According to r2SCAN+rVV10, the band of the O-H stretch of weakly hydrogen-bonded OH bonded to Si (the higher in wavenumber of 2 such; one mode per cell) at the reacting site after the step O-H* + RuCpEt(CO)2 → O-Ru(C5H5)(CO)2* + C2H6 on α-cristobalite SiO2(101) with 4.9 single silanols per nm² (1.6 nm² cell) (remark: such values missed their lab check in r2SCAN+rVV10; the product may have lower forms) has a harmonic frequency ω of 3824 cm⁻¹ and an ω$_{harm}$ (D in place of H) of 2784 cm⁻¹.